Simulation summary

crystal; symmetry; method; average linear coefficient of thermal expansion (CTE) at 100 K [ppm/K]; average linear coefficient of thermal expansion (CTE) at 200 K [ppm/K]; average linear coefficient of thermal expansion (CTE) at 300 K [ppm/K]; average linear coefficient of thermal expansion (CTE) at 400 K [ppm/K]; average linear coefficient of thermal expansion (CTE) at 500 K [ppm/K]; average linear coefficient of thermal expansion (CTE) at 700 K [ppm/K]; experimental value
hexagonal CW; P-6m2; r²SCAN; 1.3; 2.6; 3.6; 4.1; 4.5; 4.8; linear thermal expansion coefficient 3.84 10⁻⁶/K (hexagonal, 293 to 1273 K)